Relaxed structures from a DFT study of these cases:
- tetrakis(tert-butoxo)hafnium adsorbed on 4H-SiC(0001), with one OH on each top Si atom
- the reaction O-H* + Hf(OtBu)4 → O-Hf(OtBu)3* + tBuOH (Hf(OtBu)4 = tetrakis(tert-butoxo)hafnium) on 4H-SiC(0001), with one OH on each top Si atom

They can include metastable forms and reference structures, such as a clean host or a free molecule. Learned potentials proposed many of the starting structures, and made any amorphous part.

A slab (C100H70HfO25Si88), relaxed in r2SCAN+rVV10 with the first 66 atoms held:
284
Lattice="14.0911 0 0 -4.026 12.7843 0 0 0 35" pbc="T T F"
H 0 0 6
H 3.02 0.581 6
H 6.039 1.162 6
H 9.059 1.743 6
H 12.078 2.324 6
H 1.007 2.905 6
H 4.026 3.486 6
H 7.046 4.067 6
H 10.065 4.649 6
H -1.006 5.23 6
H 2.013 5.811 6
H 5.033 6.392 6
H 8.052 6.973 6
H 11.072 7.554 6
H 0 8.135 6
H 3.02 8.716 6
H 6.039 9.297 6
H 9.059 9.879 6
H -2.013 10.46 6
H 1.007 11.041 6
H 4.026 11.622 6
H 7.046 12.203 6
C 0 0 7.098
C 3.019 0.581 7.098
C 6.039 1.162 7.098
C 9.059 1.743 7.098
C 12.078 2.324 7.098
C 1.006 2.906 7.098
C 4.026 3.487 7.098
C 7.045 4.068 7.098
C 10.065 4.649 7.098
C -1.006 5.23 7.098
C 2.013 5.811 7.098
C 5.032 6.392 7.098
C 8.052 6.973 7.098
C 11.072 7.554 7.098
C 0 8.136 7.098
C 3.02 8.717 7.098
C 6.039 9.298 7.098
C 9.059 9.879 7.098
C -2.013 10.46 7.098
C 1.007 11.041 7.098
C 4.026 11.622 7.098
C 7.045 12.203 7.098
Si 9.394 0 7.729
Si 12.414 0.581 7.729
Si 1.342 1.162 7.729
Si 4.362 1.743 7.729
Si 7.381 2.324 7.729
Si 10.4 2.906 7.729
Si -0.671 3.487 7.729
Si 2.349 4.068 7.729
Si 5.368 4.649 7.729
Si 8.388 5.23 7.729
Si 11.407 5.811 7.729
Si 0.335 6.392 7.729
Si 3.355 6.973 7.729
Si 6.375 7.554 7.729
Si 9.394 8.136 7.729
Si -1.678 8.717 7.729
Si 1.342 9.298 7.729
Si 4.362 9.879 7.729
Si 7.381 10.46 7.729
Si 10.4 11.041 7.729
Si -0.671 11.622 7.729
Si 2.349 12.203 7.729
C 9.396 0 9.616
C 12.413 0.581 9.618
C 1.341 1.162 9.617
C 4.361 1.744 9.617
C 7.382 2.325 9.616
C 10.4 2.906 9.616
C -0.67 3.486 9.616
C 2.348 4.068 9.616
C 5.369 4.648 9.616
C 8.387 5.231 9.616
C 11.408 5.81 9.616
C 0.335 6.393 9.616
C 3.356 6.972 9.616
C 6.374 7.555 9.617
C 9.394 8.135 9.617
C -1.678 8.717 9.616
C 1.342 9.298 9.615
C 4.362 9.879 9.616
C 7.382 10.459 9.617
C 10.4 11.041 9.618
C -0.672 11.622 9.615
C 2.349 12.203 9.617
Si 14.089 0 10.248
Si 3.019 0.58 10.243
Si 6.039 1.163 10.243
Si 9.06 1.743 10.244
Si 12.078 2.325 10.245
Si 1.006 2.905 10.245
Si 4.025 3.488 10.243
Si 7.047 4.068 10.245
Si 10.064 4.65 10.245
Si -1.006 5.229 10.245
Si 2.012 5.812 10.244
Si 5.033 6.391 10.246
Si 8.05 6.975 10.247
Si 11.071 7.553 10.245
Si -0.001 8.137 10.245
Si 3.02 8.715 10.243
Si 6.038 9.299 10.249
Si 9.058 9.877 10.248
Si -2.014 10.46 10.247
Si 1.004 11.04 10.241
Si 4.029 11.622 10.243
Si 7.046 12.2 10.249
C -0.001 0.001 12.133
C 3.021 0.579 12.128
C 6.04 1.165 12.128
C 9.062 1.74 12.127
C 12.078 2.327 12.127
C 1.009 2.903 12.13
C 4.024 3.489 12.126
C 7.05 4.067 12.129
C 10.063 4.651 12.128
C -1.003 5.227 12.127
C 2.012 5.813 12.126
C 5.035 6.389 12.129
C 8.05 6.976 12.131
C 11.074 7.551 12.125
C -0.002 8.138 12.127
C 3.019 8.716 12.122
C 6.037 9.299 12.133
C 9.061 9.875 12.132
C -2.013 10.46 12.132
C 1.004 11.039 12.123
C 4.03 11.624 12.124
C 7.048 12.197 12.135
Si 2.685 10.461 12.745
Si 7.719 0.581 12.759
Si 10.741 1.158 12.763
Si -0.339 1.746 12.765
Si 2.687 2.322 12.759
Si 5.702 2.913 12.757
Si 8.727 3.482 12.764
Si 11.739 4.072 12.763
Si 0.675 4.648 12.764
Si 3.687 5.234 12.762
Si 6.713 5.81 12.769
Si 9.726 6.396 12.764
Si -1.339 6.969 12.761
Si 1.674 7.557 12.763
Si 4.696 8.132 12.766
Si 7.712 8.719 12.772
Si 10.739 9.291 12.765
Si -0.338 9.877 12.769
Si 5.702 11.039 12.776
Si 8.727 11.615 12.773
Si -2.351 12.204 12.764
Si 0.674 12.782 12.754
C 10.744 1.149 14.647
C 5.693 2.916 14.645
C -1.336 6.961 14.645
C 1.669 7.56 14.648
C 4.69 8.125 14.648
C 2.681 10.465 14.624
C 7.711 0.58 14.654
C -0.347 1.75 14.659
C 2.687 2.314 14.655
C 8.728 3.47 14.658
C 11.729 4.076 14.653
C 0.678 4.64 14.657
C 3.678 5.233 14.654
C 6.712 5.801 14.666
C 9.718 6.398 14.652
C 7.705 8.722 14.662
C 10.745 9.282 14.654
C -0.339 9.882 14.675
C 5.693 11.04 14.68
C 8.732 11.606 14.668
C -2.355 12.207 14.659
C 0.675 12.78 14.65
Si 3.02 0.57 15.249
Si 6.032 1.175 15.246
Si 1.018 11.037 15.23
Si 4.008 11.616 15.246
Si 14.075 0.006 15.27
Si 9.068 1.719 15.263
Si 12.056 2.331 15.264
Si 1.004 2.893 15.261
Si 4.01 3.492 15.254
Si 7.048 4.051 15.264
Si 10.045 4.656 15.265
Si -1.007 5.214 15.26
Si 1.998 5.823 15.264
Si 5.024 6.382 15.266
Si 8.038 6.979 15.275
Si 11.078 7.531 15.261
Si -0.007 8.124 15.284
Si 3.015 8.722 15.262
Si 6.023 9.282 15.295
Si 9.063 9.854 15.278
Si -2.031 10.461 15.269
Si 7.054 12.19 15.285
O 13.987 0.006 16.923
O 3.015 0.438 16.91
O 5.964 1.186 16.89
O 9.036 1.572 16.911
O 11.937 2.33 16.913
O 0.969 2.776 16.913
O 3.884 3.44 16.91
O 7.009 3.907 16.914
O 9.916 4.647 16.913
O -1.049 5.08 16.909
O 1.881 5.79 16.916
O 4.94 6.243 16.911
O 7.959 6.957 16.922
O 11.071 7.42 16.911
O -0.181 8.024 16.908
O 2.962 8.833 16.857
O 6.101 9.165 16.917
O 9.07 9.734 16.924
O -2.165 10.469 16.921
O 1.113 11.039 16.921
O 3.907 11.563 16.934
O 7.028 12.173 16.923
H 0.204 0.839 17.314
H 9.891 1.777 17.322
H 6.351 1.996 17.264
H 12.279 3.147 17.31
H 1.733 3.192 17.34
H 4.302 4.201 17.343
H 7.835 4.193 17.336
H -0.237 5.394 17.334
H 10.256 5.459 17.321
H -2.148 7.622 17.289
H 8.24 7.797 17.318
H 9.944 9.906 17.306
H -2.016 11.333 17.328
H 0.668 11.794 17.339
H 7.887 12.33 17.338
H 3.485 1.148 17.37
H 2.31 6.533 17.368
H 5.684 6.652 17.376
H 4.343 12.328 17.351
H 5.366 9.391 17.515
H 0.449 8.377 17.587
Hf 2.684 10.131 18.419
H 6.981 10.351 18.841
H 4.897 1.133 18.861
O 1.322 8.806 19.024
H 7.413 1.136 19.099
H -0.645 6.958 19.096
H 6.435 7.928 19.12
H -1.245 9.402 19.192
O 4.408 9.67 19.194
O 2.162 11.647 19.53
C 6.551 10.552 19.822
H 6.143 11.566 19.819
H 3.9 0.111 19.924
C 4.769 0.772 19.88
H 0.833 6.384 19.889
C -0.018 7.064 19.982
C 5.986 8.12 20.096
C 0.477 8.501 20.136
C -0.695 9.478 20.132
C 7.265 0.895 20.153
C 5.451 9.549 20.159
H -0.323 10.5 20.232
C 6.024 0.021 20.326
H 5.175 7.407 20.259
H 8.149 0.363 20.511
H 4.581 1.63 20.53
H 7.346 10.502 20.571
H 7.173 1.829 20.713
H -0.605 6.766 20.853
H 6.749 7.96 20.861
H -1.381 9.272 20.957
H 2.118 7.909 21.4
C 1.294 8.626 21.416
H 1.707 9.631 21.503
C 4.883 9.844 21.54
H 4.49 10.861 21.567
H 4.076 9.151 21.783
C 1.835 12.394 21.788
H 0.93 11.798 21.919
H 2.689 11.805 22.122
H 0.678 8.426 22.296
H 5.66 9.754 22.302
H 5.783 0.494 22.425

A slab (C100H70HfO25Si88), relaxed in r2SCAN+rVV10 with the first 66 atoms held:
284
Lattice="14.0911 0 0 -4.026 12.7843 0 0 0 35" pbc="T T F"
H 0 0 6
H 3.02 0.581 6
H 6.039 1.162 6
H 9.059 1.743 6
H 12.078 2.324 6
H 1.007 2.905 6
H 4.026 3.486 6
H 7.046 4.068 6
H 10.065 4.649 6
H -1.006 5.23 6
H 2.013 5.811 6
H 5.033 6.392 6
H 8.052 6.973 6
H 11.072 7.554 6
H 0 8.135 6
H 3.02 8.716 6
H 6.039 9.297 6
H 9.059 9.878 6
H -2.013 10.46 6
H 1.007 11.041 6
H 4.026 11.622 6
H 7.046 12.203 6
C 0 0 7.098
C 3.02 0.581 7.098
C 6.039 1.162 7.098
C 9.058 1.743 7.098
C 12.078 2.324 7.098
C 1.006 2.906 7.098
C 4.026 3.487 7.098
C 7.046 4.068 7.098
C 10.065 4.649 7.098
C -1.006 5.23 7.098
C 2.013 5.811 7.098
C 5.032 6.392 7.098
C 8.052 6.973 7.098
C 11.072 7.554 7.098
C 0 8.136 7.098
C 3.02 8.717 7.098
C 6.039 9.298 7.098
C 9.058 9.879 7.098
C -2.013 10.46 7.098
C 1.006 11.041 7.098
C 4.026 11.622 7.098
C 7.046 12.203 7.098
Si 9.394 0 7.729
Si 12.414 0.581 7.729
Si 1.342 1.162 7.729
Si 4.362 1.743 7.729
Si 7.381 2.324 7.729
Si 10.4 2.906 7.729
Si -0.671 3.487 7.729
Si 2.348 4.068 7.729
Si 5.368 4.649 7.729
Si 8.388 5.23 7.729
Si 11.407 5.811 7.729
Si 0.336 6.392 7.729
Si 3.355 6.973 7.729
Si 6.374 7.554 7.729
Si 9.394 8.136 7.729
Si -1.678 8.717 7.729
Si 1.342 9.298 7.729
Si 4.362 9.879 7.729
Si 7.381 10.46 7.729
Si 10.4 11.041 7.729
Si -0.671 11.622 7.729
Si 2.348 12.203 7.729
C 9.396 0 9.616
C 12.413 0.581 9.619
C 1.342 1.162 9.618
C 4.361 1.743 9.617
C 7.382 2.324 9.617
C 10.4 2.906 9.617
C -0.67 3.486 9.616
C 2.348 4.068 9.616
C 5.369 4.648 9.617
C 8.387 5.231 9.617
C 11.407 5.81 9.616
C 0.335 6.393 9.617
C 3.356 6.972 9.616
C 6.374 7.555 9.617
C 9.394 8.135 9.617
C -1.679 8.717 9.616
C 1.342 9.298 9.615
C 4.362 9.879 9.616
C 7.382 10.459 9.618
C 10.4 11.041 9.619
C -0.672 11.622 9.616
C 2.349 12.203 9.617
Si 14.089 0 10.248
Si 3.019 0.58 10.244
Si 6.039 1.163 10.244
Si 9.06 1.743 10.245
Si 12.078 2.325 10.245
Si 1.006 2.905 10.245
Si 4.025 3.488 10.243
Si 7.047 4.068 10.245
Si 10.064 4.65 10.246
Si -1.006 5.229 10.245
Si 2.012 5.812 10.244
Si 5.033 6.391 10.246
Si 8.05 6.975 10.248
Si 11.071 7.553 10.245
Si -0.001 8.137 10.245
Si 3.02 8.715 10.243
Si 6.038 9.299 10.249
Si 9.058 9.877 10.249
Si -2.014 10.46 10.247
Si 1.004 11.04 10.242
Si 4.029 11.622 10.243
Si 7.046 12.2 10.249
C -0.001 0.001 12.134
C 3.021 0.579 12.128
C 6.04 1.165 12.128
C 9.062 1.74 12.127
C 12.077 2.327 12.128
C 1.009 2.903 12.13
C 4.024 3.489 12.126
C 7.05 4.067 12.129
C 10.063 4.651 12.128
C -1.003 5.227 12.127
C 2.012 5.813 12.126
C 5.035 6.389 12.128
C 8.049 6.976 12.131
C 11.073 7.551 12.125
C -0.002 8.138 12.127
C 3.019 8.716 12.122
C 6.037 9.299 12.133
C 9.061 9.875 12.133
C -2.013 10.46 12.132
C 1.004 11.039 12.124
C 4.03 11.624 12.125
C 7.048 12.197 12.135
Si 2.685 10.461 12.745
Si 7.719 0.581 12.759
Si 10.741 1.158 12.763
Si -0.339 1.746 12.766
Si 2.687 2.321 12.76
Si 5.702 2.912 12.757
Si 8.727 3.482 12.765
Si 11.739 4.072 12.763
Si 0.675 4.648 12.764
Si 3.687 5.234 12.762
Si 6.713 5.81 12.77
Si 9.726 6.396 12.764
Si -1.34 6.969 12.762
Si 1.674 7.557 12.763
Si 4.695 8.132 12.765
Si 7.712 8.719 12.773
Si 10.739 9.291 12.766
Si -0.338 9.877 12.769
Si 5.702 11.039 12.776
Si 8.727 11.615 12.773
Si -2.351 12.204 12.765
Si 0.674 12.782 12.754
C 10.743 1.149 14.647
C 5.693 2.916 14.646
C -1.336 6.962 14.645
C 1.669 7.559 14.648
C 4.69 8.125 14.647
C 2.681 10.465 14.623
C 7.711 0.58 14.655
C -0.347 1.751 14.659
C 2.687 2.314 14.655
C 8.728 3.47 14.658
C 11.729 4.076 14.653
C 0.678 4.64 14.657
C 3.678 5.232 14.654
C 6.712 5.801 14.666
C 9.717 6.398 14.652
C 7.705 8.722 14.662
C 10.745 9.282 14.654
C -0.339 9.881 14.675
C 5.693 11.04 14.68
C 8.732 11.606 14.668
C -2.355 12.208 14.659
C 0.675 12.78 14.651
Si 3.02 0.57 15.25
Si 6.032 1.174 15.247
Si 1.018 11.036 15.231
Si 4.008 11.616 15.247
Si 14.074 0.006 15.27
Si 9.068 1.719 15.264
Si 12.056 2.332 15.264
Si 1.003 2.893 15.261
Si 4.01 3.491 15.255
Si 7.048 4.051 15.264
Si 10.045 4.656 15.265
Si -1.007 5.214 15.261
Si 1.999 5.823 15.263
Si 5.023 6.382 15.266
Si 8.037 6.979 15.276
Si 11.078 7.531 15.261
Si -0.007 8.124 15.284
Si 3.014 8.721 15.262
Si 6.023 9.282 15.294
Si 9.063 9.854 15.279
Si -2.031 10.461 15.269
Si 7.053 12.19 15.285
O 13.985 0.007 16.923
O 3.014 0.439 16.911
O 5.962 1.182 16.892
O 9.034 1.573 16.912
O 11.936 2.33 16.913
O 0.968 2.776 16.913
O 3.885 3.438 16.91
O 7.007 3.908 16.913
O 9.917 4.647 16.913
O -1.05 5.08 16.909
O 1.882 5.789 16.916
O 4.935 6.245 16.911
O 7.96 6.956 16.923
O 11.07 7.42 16.911
O -0.18 8.023 16.908
O 2.962 8.832 16.856
O 6.099 9.164 16.916
O 9.069 9.735 16.924
O -2.165 10.468 16.921
O 1.112 11.038 16.921
O 3.907 11.561 16.934
O 7.027 12.172 16.923
H 0.205 0.838 17.315
H 9.887 1.782 17.324
H 6.355 1.987 17.268
H 12.279 3.146 17.312
H 1.729 3.194 17.342
H 4.308 4.196 17.344
H 7.828 4.201 17.338
H -0.24 5.399 17.335
H 10.257 5.459 17.321
H -2.149 7.624 17.29
H 8.247 7.794 17.32
H 9.942 9.913 17.308
H -2.003 11.329 17.33
H 0.684 11.803 17.339
H 7.886 12.335 17.338
H 3.488 1.147 17.37
H 2.317 6.527 17.368
H 5.669 6.668 17.379
H 4.347 12.322 17.353
H 5.363 9.394 17.511
H 0.452 8.371 17.587
Hf 2.68 10.128 18.419
H 6.969 10.366 18.837
H 4.906 1.152 18.879
O 1.327 8.797 19.026
H 7.416 1.142 19.137
H -0.653 6.956 19.092
H 6.432 7.936 19.103
H -1.239 9.399 19.196
O 4.402 9.676 19.199
O 2.15 11.645 19.527
C 6.55 10.554 19.825
H 6.144 11.568 19.84
H 3.896 0.118 19.916
C 4.769 0.775 19.891
H 0.829 6.372 19.869
C -0.019 7.053 19.974
C 5.984 8.119 20.081
C 0.48 8.488 20.136
C -0.689 9.468 20.138
C 7.263 0.877 20.185
H 5.17 7.407 20.237
C 5.451 9.548 20.158
H -0.315 10.488 20.244
C 6.015 0.009 20.336
H 8.142 0.327 20.53
H 4.578 1.623 20.553
H 7.351 10.493 20.564
H 7.18 1.796 20.769
H -0.6 6.749 20.847
H 6.747 7.95 20.843
H -1.377 9.259 20.961
H 2.118 7.882 21.397
C 1.297 8.602 21.417
H 1.714 9.605 21.51
C 4.889 9.831 21.544
H 4.489 10.845 21.58
H 4.089 9.132 21.788
C 1.813 12.365 21.791
H 0.904 11.772 21.908
H 2.661 11.766 22.124
H 0.68 8.399 22.295
H 5.671 9.742 22.3
H 5.761 0.456 22.439

A slab (C104H80HfO26Si88), relaxed in r2SCAN+rVV10 with the first 66 atoms held:
299
Lattice="14.0911 0 0 -4.026 12.7843 0 0 0 35" pbc="T T F"
H 0 0 6
H 3.02 0.581 6
H 6.039 1.162 6
H 9.059 1.743 6
H 12.078 2.324 6
H 1.007 2.905 6
H 4.026 3.486 6
H 7.046 4.067 6
H 10.065 4.649 6
H -1.006 5.23 6
H 2.013 5.811 6
H 5.033 6.392 6
H 8.052 6.973 6
H 11.072 7.554 6
H 0 8.135 6
H 3.02 8.716 6
H 6.039 9.297 6
H 9.059 9.879 6
H -2.013 10.46 6
H 1.007 11.041 6
H 4.026 11.622 6
H 7.046 12.203 6
C 0 0 7.098
C 3.019 0.581 7.098
C 6.039 1.162 7.098
C 9.059 1.743 7.098
C 12.078 2.324 7.098
C 1.006 2.906 7.098
C 4.026 3.487 7.098
C 7.045 4.068 7.098
C 10.065 4.649 7.098
C -1.006 5.23 7.098
C 2.013 5.811 7.098
C 5.032 6.392 7.098
C 8.052 6.973 7.098
C 11.072 7.554 7.098
C 0 8.136 7.098
C 3.02 8.717 7.098
C 6.039 9.298 7.098
C 9.059 9.879 7.098
C -2.013 10.46 7.098
C 1.007 11.041 7.098
C 4.026 11.622 7.098
C 7.045 12.203 7.098
Si 9.394 0 7.729
Si 12.414 0.581 7.729
Si 1.342 1.162 7.729
Si 4.362 1.743 7.729
Si 7.381 2.324 7.729
Si 10.4 2.906 7.729
Si -0.671 3.487 7.729
Si 2.349 4.068 7.729
Si 5.368 4.649 7.729
Si 8.388 5.23 7.729
Si 11.407 5.811 7.729
Si 0.335 6.392 7.729
Si 3.355 6.973 7.729
Si 6.375 7.554 7.729
Si 9.394 8.136 7.729
Si -1.678 8.717 7.729
Si 1.342 9.298 7.729
Si 4.362 9.879 7.729
Si 7.381 10.46 7.729
Si 10.4 11.041 7.729
Si -0.671 11.622 7.729
Si 2.349 12.203 7.729
C 9.395 -0.001 9.616
C 12.413 0.582 9.616
C 1.343 1.161 9.616
C 4.361 1.744 9.616
C 7.382 2.324 9.616
C 10.4 2.906 9.617
C -0.67 3.486 9.617
C 2.348 4.068 9.616
C 5.369 4.648 9.617
C 8.387 5.231 9.616
C 11.408 5.81 9.616
C 0.335 6.393 9.616
C 3.356 6.972 9.616
C 6.374 7.555 9.617
C 9.395 8.135 9.616
C -1.678 8.717 9.616
C 1.343 9.297 9.616
C 4.361 9.88 9.616
C 7.382 10.459 9.616
C 10.4 11.042 9.617
C -0.671 11.621 9.616
C 2.348 12.204 9.616
Si -0.001 0.001 10.245
Si 3.02 0.58 10.245
Si 6.038 1.163 10.245
Si 9.059 1.742 10.245
Si 12.077 2.325 10.245
Si 1.007 2.904 10.245
Si 4.025 3.487 10.245
Si 7.046 4.066 10.245
Si 10.064 4.65 10.245
Si -1.006 5.229 10.245
Si 2.012 5.812 10.245
Si 5.033 6.391 10.245
Si 8.051 6.974 10.245
Si 11.072 7.553 10.245
Si -0.002 8.136 10.245
Si 3.02 8.715 10.244
Si 6.038 9.299 10.245
Si 9.059 9.877 10.245
Si -2.014 10.461 10.245
Si 1.007 11.04 10.245
Si 4.025 11.623 10.244
Si 7.046 12.202 10.245
C -0.002 0.003 12.128
C 3.023 0.578 12.128
C 6.037 1.165 12.128
C 9.062 1.74 12.128
C 12.076 2.327 12.128
C 1.01 2.902 12.128
C 4.024 3.489 12.128
C 7.049 4.064 12.128
C 10.063 4.651 12.128
C -1.004 5.227 12.129
C 2.01 5.813 12.127
C 5.036 6.389 12.129
C 8.05 6.976 12.128
C 11.075 7.55 12.128
C -0.002 8.138 12.128
C 3.023 8.713 12.126
C 6.037 9.3 12.128
C 9.062 9.875 12.128
C -2.015 10.462 12.128
C 1.009 11.037 12.128
C 4.024 11.625 12.128
C 7.049 12.2 12.128
Si 7.713 0.586 12.762
Si 10.741 1.157 12.763
Si -0.339 1.747 12.764
Si 2.688 2.319 12.764
Si 5.699 2.91 12.764
Si 8.727 3.481 12.764
Si 11.739 4.072 12.764
Si 0.675 4.643 12.763
Si 3.686 5.234 12.763
Si 6.715 5.805 12.762
Si 9.726 6.396 12.764
Si -1.338 6.968 12.764
Si 1.674 7.558 12.761
Si 4.701 8.131 12.764
Si 7.713 8.72 12.764
Si 10.74 9.292 12.763
Si -0.34 9.882 12.764
Si 2.688 10.454 12.761
Si 5.7 11.045 12.762
Si 8.728 11.617 12.763
Si -2.352 12.207 12.763
Si 0.675 12.779 12.763
C 7.702 0.59 14.654
C 10.743 1.146 14.655
C -0.35 1.751 14.656
C 2.691 2.308 14.656
C 5.689 2.914 14.657
C 8.73 3.469 14.656
C 11.728 4.075 14.655
C 0.677 4.632 14.654
C 3.675 5.238 14.655
C 6.718 5.794 14.652
C 9.715 6.4 14.655
C -1.335 6.958 14.657
C 1.665 7.563 14.65
C 4.704 8.12 14.657
C 7.702 8.724 14.655
C 10.742 9.28 14.654
C -0.35 9.886 14.657
C 2.692 10.442 14.651
C 5.69 11.049 14.654
C 8.731 11.605 14.655
C -2.362 12.211 14.655
C 0.678 12.768 14.655
Si 14.071 0.005 15.265
Si 3.024 0.558 15.265
Si 6.017 1.168 15.264
Si 9.063 1.72 15.264
Si 12.057 2.33 15.264
Si 1.011 2.883 15.265
Si 4.004 3.494 15.267
Si 7.049 4.045 15.265
Si 10.044 4.654 15.264
Si -1.003 5.207 15.265
Si 1.99 5.819 15.263
Si 5.038 6.368 15.259
Si 8.031 6.979 15.264
Si 11.075 7.531 15.265
Si -0.018 8.141 15.263
Si 3.023 8.693 15.264
Si 6.018 9.305 15.265
Si 9.063 9.855 15.264
Si -2.036 10.465 15.263
Si 1.012 11.017 15.261
Si 4.005 11.627 15.256
Si 7.051 12.18 15.263
O 2.992 0.432 16.913
O 5.888 1.156 16.912
O 9.041 1.597 16.914
O 11.928 2.322 16.914
O 0.981 2.758 16.914
O 3.873 3.483 16.916
O 7.026 3.924 16.915
O 9.916 4.645 16.914
O -1.036 5.079 16.913
O 1.854 5.812 16.91
O 5.017 6.239 16.904
O 7.902 6.967 16.913
O 11.038 7.404 16.914
O -0.131 8.113 16.911
O 2.969 8.564 16.912
O 5.895 9.3 16.913
O 9.037 9.732 16.914
O -2.179 10.447 16.909
O 0.995 10.891 16.908
O 3.871 11.613 16.904
O 7.027 12.059 16.912
O 9.92 12.782 16.915
H 3.832 0.677 17.331
H 0.217 0.801 17.321
H 9.892 1.842 17.314
H 6.255 1.951 17.329
H 1.823 3.008 17.327
H 12.291 3.125 17.32
H 7.874 4.17 17.318
H 4.231 4.283 17.332
H -0.197 5.334 17.328
H 10.281 5.447 17.321
H 5.865 6.465 17.318
H 2.158 6.636 17.322
H -2.217 7.651 17.339
H 8.26 7.768 17.326
H 0.3 8.865 17.348
H 9.889 9.965 17.317
H 6.27 10.094 17.326
H 1.845 11.119 17.315
H -1.824 11.24 17.341
H 7.877 12.293 17.317
H 4.235 12.408 17.325
H 3.793 8.809 17.359
H -0.325 11.249 18.905
H 3.547 6.017 18.954
H 5.332 7.836 19.015
H -1.292 8.895 19.02
H 4.824 10.945 19.188
H 2.73 12.459 19.176
H 7.777 1.083 19.505
H 5.83 12.369 19.498
H -1.751 11.804 19.815
C -0.732 11.417 19.903
C 7.221 0.264 19.968
H 4.457 4.935 20.018
C 3.749 5.768 19.995
H 6.333 6.713 19.956
C 5.573 7.496 20.022
H -2.644 9.389 20.049
C 5.238 11.582 19.972
C -1.601 9.064 20.051
H -0.117 12.173 20.396
H 2.819 5.447 20.468
H 6.427 0.687 20.587
H -1.528 8.122 20.598
H 5.993 8.34 20.573
H 5.899 10.978 20.596
C 4.316 6.983 20.721
O 3.341 8.013 20.682
O 0.628 9.62 20.684
C -0.703 10.114 20.698
C 4.11 12.169 20.816
O 3.34 11.1 21.332
Hf 2.367 9.458 21.52
H 9.307 1.01 21.644
C 8.7 0.173 21.994
C -1.124 10.359 22.144
C 4.615 6.645 22.178
H -2.153 10.72 22.196
H 5.358 5.848 22.25
H 7.887 0.564 22.608
H -0.474 11.109 22.603
H 5.296 12.31 22.614
H 3.705 6.321 22.686
H 5.004 7.525 22.696
H -1.046 9.436 22.722
O 2.175 9.119 23.399
H 4.24 10.259 24.601
H 2.873 11.38 24.562
C 2.31 9.308 24.796
H 0.525 10.52 24.929
H 3.853 7.806 24.979
C 3.262 10.476 25.035
H 2.207 7.186 25.176
H 0.247 8.788 25.158
C 2.87 8.023 25.399
C 0.931 9.61 25.373
H 3.39 10.666 26.103
H 2.967 8.112 26.482
H 0.983 9.745 26.455
